Computed values

Task: estimate the LDA result for rutile TiO2 with 1 Al for Ti and 1 F for O in 8 formula units (lowest arrangement found, (101) film clamped to the lattice of MoO2, space group P1, the ideal rutile cell's axes) (remark: not checked against measurements; functionals disagree on how polar it is; for one orientation of the dopants; the cell is polar, so this may be a frozen ferroelectric's response; undoped rutile TiO2 comes out much too soft; includes local shifts around the defects).
Answer: ionic polarisation (point-charge model, formal valences) 14.4 μC/cm²

Task: estimate the LDA result for rutile TiO2 ((100) film strained 25% of the way to the lattice of MoO2, space group Pnnm, the ideal rutile cell's axes) (remark: not checked against measurements; undoped rutile TiO2 comes out much too soft).
Answer: ionic polarisation (point-charge model, formal valences) 0.0 μC/cm²

Task: estimate the LDA result for a rutile TiO2 supercell (8 formula units) containing 1 interstitial H plus 1 B substituting for Ti (most stable ordering identified (P1), optimized at zero stress, undistorted rutile axes labeled so that a ≤ b) (remark: not checked against measurements; the cell is polar, so this may be a frozen ferroelectric's response; undoped rutile TiO2 comes out much too soft; includes local shifts around the defects).
Answer: ionic polarisation (point-charge model, formal valences) 33.6 μC/cm²

Task: estimate the LDA result for anatase-type TiO2 containing 1 oxygen vacancy and 1 Ti-site Ba for every 8 formula units (lowest-energy configuration found, zero stress, space group Cm, ideal anatase axes with a ≤ b) (remark: not checked against measurements; the anatase cell is probably only metastable; the anatase cell is partly reconstructed; an anion lies between two sites, so this means little; functionals give different space groups; the cell is polar, so this may be a frozen ferroelectric's response; includes local shifts around the defects).
Answer: ionic polarisation (point-charge model, formal valences) 45.0 μC/cm²

Task: estimate the r²SCAN+rVV10 result for a (110)-oriented TiO2/SnO2 superlattice in the rutile structure (3 and 1 cation planes in turn, stress-free, space group P1, the ideal rutile cell's axes a ≤ b) (remark: not checked against measurements; the rutile cell can't hold a distortion that may lower it; the cell is polar, so this may be a frozen ferroelectric's response; undoped rutile TiO2 comes out much too soft).
Answer: ionic polarisation (point-charge model, formal valences) 6.0 μC/cm²

Task: estimate the r²SCAN+rVV10 result for perovskite SrTiO3 with 2 Ta for Ti and 1 Sr vacancy in 4 formula units (lowest arrangement found, stress-free, space group C2, pseudocubic axes a ≤ b ≤ c) (remark: not checked against measurements; the cell is polar, so this may be a frozen ferroelectric's response; its symmetry isn't settled; omits the quantum motion that keeps real SrTiO3 non-polar; includes local shifts around the defects).
Answer: ionic polarisation (point-charge model, formal valences) 3.8 μC/cm²

Task: estimate the LDA result for rutile TiO2 codoped with 1 Al_Ti and 1 Ta_Ti per 8 f.u. (most stable configuration found, (110)-oriented film, -2% in-plane biaxial strain, Cm symmetry, axes of the ideal rutile cell, a ≤ b) (remark: not checked against measurements; for one orientation of the dopants; the cell is polar, so this may be a frozen ferroelectric's response; undoped rutile TiO2 comes out much too soft; includes local shifts around the defects).
Answer: ionic polarisation (point-charge model, formal valences) 4.9 μC/cm²

Task: estimate the PBEsol result for a rutile TiO2 supercell (8 formula units) with 1 Be substituting for Ti and 2 F for O (energetically most favorable arrangement found, stress-free monoclinic cell (Cm), referred to ideal rutile axes with a ≤ b) (remark: not checked against measurements; the cell is polar, so this may be a frozen ferroelectric's response; undoped rutile TiO2 comes out much too soft; includes local shifts around the defects).
Answer: ionic polarisation (point-charge model, formal valences) 15.2 μC/cm²